Computed values

TM gives tantalum incorporated on the niobium sublattice (TaNb) (next to 2 Mo, 4 Nb and 2 W) in Nb₂WMo₄ (Fmm2, No. 42) (Ta doping level: 12.5%) a density of states within about 0.4 eV of the Fermi level of 0.588 states/eV per atom.